TASK gives an O vacancy with added H near the interface of amorphous Al2O3 on amorphous SiO2 (2.1 Å into the amorphous Al2O3 from interface 1) (remark: one site in one model; one charge is only metastable; the glass itself may hold the carrier; the passivant doesn't stay bonded at the defect; its depth differs with its charge; the same calculation in HSE06 missed its lab check) a (+2/+1) charge transition level above the a-Al$_2$O$_3$ VBM of -0.58 eV.